Simulation summary

* GaAlIn₄As₂Sb₄ (No. 21): mBEEF (remark: doubtful: it includes the strain energy of another functional's geometry) energy relative to the composition-weighted average of In₂AlAsSb₂ and In₂GaAsSb₂ in their F222 forms -0.108 meV atom⁻¹
* Al₂PAs (No. 187), Ge substituting for As, 1 in every 9 substituted: rev-vdW-DF2 (remark: doubtful: it includes the strain energy of another functional's geometry) substitutional energy 0.95 eV
* LaZnRhGe₂ (lanthanum zinc rhodium germanide) (No. 119): r2SCAN N(E) within ~0.4 eV of EF 0.506 states/eV per atom
* SrPdMnGe₂ (strontium palladium manganese germanide) (No. 119), (100) slab, slab thickness = 4.3 Å: HISS N(E) within ~0.2 eV of EF 0.373 states/eV per atom, spin polarization near EF 5.31 %, largest atomic spin magnetic moment 4.317 μ_B